According to hybrid DFT (HSE06), K2Zn3SiAs4 in Ibam has a calculated electronic band gap of 1.14 eV. At the HSE06+D3 level, As4 S7 Si1 in P-3m1, #164 shows a calculated electronic band gap of 0.54 eV. At the hybrid DFT (HSE06) level, Lu2MgS4 (lutetium magnesium sulfide) in Fd-3m, #227 shows a calculated electronic band gap of 2.89 eV. According to DFT (r2SCAN), Sc3VC4 (scandium vanadium carbide) in Immm, #71 has a calculated electronic band gap of 0.00 eV.